Computed values

| Formula | Space group | Case | Method | Result |
|---|---|---|---|---|
| scandium lithium oxide ScLiO<sub>2</sub> | P6<sub>3</sub>/mmc | - | optB88-vdW | softest optical mode frequency at q = 0 (negative if unstable) -138.2 cm⁻¹ |
| titanium tungsten carbide TiW<sub>2</sub>C<sub>2</sub> | Immm | - | PBEsol | softest optical mode frequency at q = 0 (negative if unstable) 159.5 cm⁻¹ |
| C<sub>6</sub>Br<sub>4</sub>O<sub>6</sub>Ru<sub>2</sub> | C2/m | under an applied pressure of 2 GPa | HSE06+D3(BJ) | softest optical mode frequency at q = 0 (negative if unstable) 35.73 cm⁻¹ |
| strontium cadmium sulfide Sr<sub>2</sub>CdS<sub>3</sub> | Immm | - | PBEsol | softest optical mode frequency at q = 0 (negative if unstable) -59.02 cm⁻¹; average electronic part of the relative permittivity 6.033; polarization-averaged long-wavelength refractive index 2.456 |
| Ta<sub>3</sub>Mn<sub>2</sub>Fe intermetallic | P4/mmm | constrained to the V<sub>3</sub>Mn<sub>2</sub>Fe lattice | r²SCAN | softest optical mode frequency at q = 0 (negative if unstable) 92.86 cm⁻¹ |
| CaC<sub>4</sub>O<sub>4</sub> | I4<sub>1</sub>/amd | - | r2SCAN+D3(BJ) | softest optical mode frequency at q = 0 (negative if unstable) 56.37 cm⁻¹; average electronic part of the relative permittivity 2.812; polarization-averaged long-wavelength refractive index 1.677; extraordinary minus ordinary refractive index 0.356 |
| InB3N4 | Pm | - | HSE06 | softest optical mode frequency at q = 0 (negative if unstable) 146.6 cm⁻¹ |
| Hg<sub>2</sub>Zn<sub>3</sub>CdS<sub>5</sub>Se | Cm | ε<sub>biax</sub> = +2.4% in the (001) plane | r²SCAN | softest optical mode frequency at q = 0 (negative if unstable) 14.35 cm⁻¹ |
| Al<sub>3</sub>In<sub>3</sub>NP<sub>5</sub> | P3m1 | uniaxially strained by +1.5% along [1-100] | GFN1-xTB (tight binding) | softest optical mode frequency at q = 0 (negative if unstable) 29.40 cm⁻¹ |
| GaAlP2 | P3m1 | +2.4% shear strain between [1-100] and [0001] | PBEsol | softest optical mode frequency at q = 0 (negative if unstable) 86.17 cm⁻¹; isotropic average of the lattice thermal conductivity tensor at 300 K 48.48 W/(m K); in-plane (⊥ c) lattice thermal conductivity at 300 K 52.24 W/(m K); c-axis phonon thermal conductivity κ<sub>ph</sub> at T = 300 K 40.96 W/(m K); average lattice thermal conductivity of the isotopically pure crystal at 300 K 49.56 W/(m K) |
| SrPt<sub>2</sub>ZnIn intermetallic | I-4m2 | - | PBEsol | softest optical mode frequency at q = 0 (negative if unstable) 75.96 cm⁻¹; basal-plane resistivity due to electron-phonon scattering at 300 K 12.16 μΩ-cm; phonon-limited resistivity along the c axis at 300 K 10.51 μΩ-cm; EPC constant λ 0.324; electron mean free path at 300 K 11.77 nm |
| Rb<sub>2</sub>H<sub>2</sub>Te | C2/c | ε<sub>biax</sub> = +1.6% in the (100) plane | PBEsol | softest optical mode frequency at q = 0 (negative if unstable) -112.0 cm⁻¹; average electronic part of the relative permittivity 3.644; polarization-averaged long-wavelength refractive index 1.909 |